AlCTi2 (space group P6_3/mmc), MAX-phase structure, in tension along [10-10], other stresses relaxed by DFT (r2SCAN) => distance between the Ti-C neighbours that the load stretches most (at 0% tensile strain) 2.103 Å, distance between the Ti-C neighbours that the load stretches most (at 1% tensile strain) 2.115 Å, distance between the Ti-C neighbours that the load stretches most (at 2.5% tensile strain) 2.134 Å, distance between the Ti-C neighbours that the load stretches most (at 5% tensile strain) 2.169 Å, distance between the Ti-C neighbours that the load stretches most (at 7.5% tensile strain) 2.208 Å, distance between the Ti-C neighbours that the load stretches most (at 10% tensile strain) 2.247 Å
interstitial H close to the interface of HfO2 on the Ga-terminated (001) surface of GaAs, 5.4 Å into the GaAs from interface 2, the lower cation-terminated (001) face of GaAs against HfO2, bonded to 1 As + 1 Ga at charge +1, bonded to 1 Ga at charge -1 by hybrid DFT (HSE06) (remark: one site in one model) => net spin moment (charge state +1) 0.00 μB, length of the H atom's shortest bond, to As (charge state +1) 1.530 Å, intrinsic atomic orbital (IAO) charge of the H atom (charge state +1) -0.05 e
α-Al2O3, Bi on the Al site, charge -1, spin 1/2, about C3 symmetry, nucleus: Al with 6 O at 1.85 to 2.00 Å, 4.65 Å from the atom with the most spin, mean of 3 alike by hybrid DFT (HSE06) (remark: the isotropic part lacks core polarization) => isotropic ²⁷Al hyperfine coupling a 7.74 MHz, axial ²⁷Al hyperfine coupling b (A∥ = a + 2b) 0.62 MHz
transition state 1 in the aqueous-phase Sn–O scission of the SnO2 model cluster Sn(OH)3-OSn(OH)3 by H3PO4, 3 further explicit waters, etchant at 1 mol/L, a path on which the metal first binds the new group; at this point: Sn-O forms and H transfer by B3LYP-D4/C-PCM (remark: the vibrations don't confirm a saddle) => magnitude of the imaginary frequency 30 cm-1, angle between the forming bond and the bond to the leaving group 73 degrees
amorphous Ga2O3, O atom (bonded to 3 Ga; to 4 Ga without the defect; 3.92 Å from the defect) at interstitial H (charge -1; as H on metal; nearest metals Ga at 1.6 Å, Ga at 1.9 Å, Ga at 2.9 Å, Ga at 3.0 Å and Ga at 3.4 Å) by DFT (r2SCAN) (remark: such values missed their lab check; a learned potential made the glass; usually not the lowest form at this charge; includes a lasting rearrangement of the glass; the sign means little, as η is near 1) => quadrupole coupling C_Q of ¹⁷O 3.82 MHz, field-gradient asymmetry η 0.91
an As vacancy near the interface of HfO2 on In-terminated InAs(001), 1.9 Å into the InAs from interface 1, the upper cation-terminated (001) face of InAs against HfO2, at a site bonded to 4 In by hybrid DFT (HSE06) (remark: one site in one model; one charge is only metastable; not converged with the cell's size; this method missed its lab check; includes rebonding) => vertical level above valence band of InAs (charge +1 to 0) 1.14 eV, relaxation energy after the vertical transition (charge +1 to 0) 0.34 eV, vertical level above valence band of InAs (charge 0 to +1) 0.21 eV, relaxation energy after the vertical transition (charge 0 to +1) 0.59 eV, mass-weighted displacement ΔQ between the charge states (+1/0) 13.4 amu^½ Å
anatase TiO2 (space group I41/amd), vanadium (V, which isn't a vacancy) on Ti's site, charge +2, spin 1/2, about C1 symmetry, nucleus: O with 3 Ti at 1.91 to 2.00 Å, 2.72 Å from the atom with the most spin, mean of 2 alike by r2SCAN on HSE06 geometries (remark: a lower, rearranged state exists) => net spin on the atom (in its Voronoi cell) 0.046 electrons
MgZn7Se8 (space group F-43m), Ta on Zn's site, an ordered alloy, on the 4b site with 4 Se neighbours at a mean 2.47 Å by G0W0 from r2SCAN + r2SCAN relaxation energies (remark: spin-orbit coupling matters here, and is left out; less sure for a partly filled d or f shell; an unsure finite-size correction; the host's gap may be too narrow; not converged with the cell's size; not checked against measurements) => transition level above valence band (+3/+2) 0.84 eV
Ta (space group Im-3m), interstitial Ar (Ar_i) diffusion by RPBE + harmonic transition-state theory on rescaled r2SCAN geometries and vibrations (remark: not checked against measurements; most of the impurity would be trapped at vacancies, so a measured diffusivity would be lower) => log10 of the diffusivity in m²/s (100 °C) -13.7, log10 of the diffusivity in m²/s (400 °C) -10.7, log10 of the diffusivity in m²/s (800 °C) -9.4, activation energy of diffusion (Arrhenius slope at 400 °C) 0.50 eV, log10 of the diffusion prefactor D0 in m²/s (400 °C) -7.0
wurtzite GaN, complex formed by Ca on the Ga site and Li at an interstitial site, in its lowest form at each charge by DD-r2SCAN (remark: not checked against measurements) => lowest principal value of the elastic dipole (positive if it expands the crystal) (charge 0) 17.1 eV, middle principal value of the elastic dipole (positive if it expands the crystal) (charge 0) 21.3 eV, highest principal value of the elastic dipole (positive if it expands the crystal) (charge 0) 22.5 eV
InSb (F-43m) with Si on 1.56% of the Sb sites (2.3×10²⁰ cm⁻³), periodic array of neutral dopants, at the undoped r2SCAN+rVV10 lattice, no spin-orbit coupling by LAK on r2SCAN geometries (remark: the same calculation in HSE06 missed its lab check) => rise of the absorption edge 0.265 eV, optical effective mass of the holes 0.374 m_e, unscreened plasma energy 0.912 eV
diamond cubic Si (space group Fd-3m), interstitial F next to interstitial O, net spin 1 μB at charge 0 and 0 μB at charge -1, in a metastable form at charge 0 by DFT (r2SCAN) (remark: one charge is never the lowest (negative U); such values missed their lab check) => effective phonon energy (charge 0, along the 0/-1 configuration coordinate) 24 meV, relaxation energy (charge -1, from the geometry of charge 0) 0.36 eV, Huang Rhys factor (charge -1, from the geometry of charge 0) 9.9, effective phonon energy (charge -1, along the 0/-1 configuration coordinate) 37 meV, emission width at 0 K (electron capture at charge 0) 0.25 eV
ZrO2:(Al,H) in the polar Pca2₁ phase, 3.12% cation-site Al and 1.56% anion-site H, stress-free, one quasi-random Zr31AlO63H cell, lowest unconstrained path found for polarization reversal in 32 formula units by HSE06 on r2SCAN+rVV10 geometries (remark: not checked against measurements) => switching barrier 30.8 meV per formula unit
BP (F-43m) with Mg on 6.25% of the B sites (2.7×10²¹ cm⁻³), periodic array of neutral dopants, at the undoped r2SCAN lattice, no spin-orbit coupling by DFT (r2SCAN) (remark: not checked against measurements; one dopant per cell can't show mixed charge states) => number of free holes per dopant 1
HfO2 on Si(001), O atom (bonded to 3 Hf at 1.98 to 2.27 Å; 3.7 Å from the defect's centre; 2.1 Å into the amorphous HfO2 from the interface) at an O vacancy (charge +2; 2.7 Å into the amorphous HfO2 from the interface) in a stack by r2SCAN ΔSCF on HSE06 geometries (remark: atoms' shifts narrowly missed their lab check; one small model of the interface; includes a wider rearrangement of the stack; atoms move off their sites) => core-level O 1s binding-energy shift (relative to the same atom without the defect) 0.60 eV
Ti3AlC(001)/amorphous HfO2/Ti3AlC(001), Ti atom (bonded to 1 H at 1.96 Å, 1 O at 2.04 Å, 1 C at 2.12 Å and 3 Al at 2.73 to 3.21 Å; bonded to the added H; in the electrode's outer plane) at interstitial H (0.9 Å outside the electrode's outer plane) in a stack by r2SCAN ΔSCF (remark: atoms' shifts narrowly missed their lab check; one small model of the interface; the stack's own moments are left out) => core-level Ti 2p3/2 binding energy (from the Fermi level, calibrated to one measured line) 454.65 eV, core-level Ti 2p binding-energy shift (relative to the mean line inside the electrode without the defect) 0.43 eV